vacancy-compensated ZB Al0.67Sc0.33N (2.08% of cation sites and 2.08% of N sites vacant) (no applied stress, one SQS realization with cell contents Al31Sc16N47) was studied in r²SCAN+rVV10, where its Bader charge of Al (average) equals 2.48 e, its Bader charge of Sc (average) equals 1.87 e and its Bader charge of N (average) equals -2.27 e.
the gas-phase reaction BMe2(dmae) → BMe2 + dmae (dmae: 2-dimethylaminoethoxo) was studied in a collision-limit estimate on ωB97M(2)//PBE0-D3(BJ) (remark: not checked against measurements), where its upper bound on log10(k∞/s⁻¹) at 200 °C equals -43.1, its upper bound on log10(k∞/s⁻¹) at 300 °C equals -31.8 and its upper bound on log10(k∞/s⁻¹) at 400 °C equals -23.9.
Within r²SCAN with semicore states, an O atom (bonded to 4 In at 2.08 to 2.56 Å) in amorphous In2O3 (undefected host, quenched structure no. 1) (remark: such values missed their lab check; a learned potential made the glass) is found to have an electric quadrupole coupling constant C_Q of the O-17 nucleus of 2.97 MHz.
Within rev-vdW-DF2, the elementary step H2O* → OH* + H* on O-covered Ru(10-15) with 13.3 preadsorbed O atoms per nm² (1.35 nm² surface supercell) (remark: not checked against measurements; the layer rearranges into a higher form than its reference, and a lower one may exist; the search may have missed a lower arrangement of the layer) is found to have a ΔE of reaction with adsorbates at infinite separation of 1.08 eV.